DFT results

- alpha-GeSe (Pnma): HSE06 hybrid DFT calculated band gap 1.1 eV [experimental value: band gap = 1.1 eV (orthorhombic, indirect)]
- Ca2PtAg (No. 225): r2SCAN meta-GGA density 7.06 g/cm³, energy above competing phases 39 meV/atom, cohesive energy 3.82 eV/atom, states at Fermi level 0.53 per eV per atom